Task: estimate the r2SCAN+rVV10 with HSE06 band edges result for Pnma SrHfO3(001) on Fd-3m CoCr2O4(110), fit 2.
Answer: valence band lineup (SrHfO3 measured from CoCr2O4) -1.72 eV and conduction band lineup (SrHfO3 measured from CoCr2O4) 0.168 eV